With MACE-MPA-0 (machine-learned potential), we obtain for MnSrCs2I4Br2 (space group I4/mmm) an ω_max(Γ) of the simulation cell of 189.2 1/cm.
Calculations on Sr2Ca4TeSe5 (space group C2) with r²SCAN+D3(BJ) yield a mean high-frequency relative permittivity of 5.100 and a static refractive index n(0) averaged over directions of 2.258.
Calculations on Bi2Te2Se (space group Immm) with r²SCAN+D4 yield a calculated E_gap of 0.24 eV. Measurements on Bi2Te2Se (R-3m) find a band gap of 0.3 eV (n-type).
Calculations on Tl3NbO4 (space group Imm2) (at 4 GPa) with DFT-PBEsol yield a static k value of 18.4.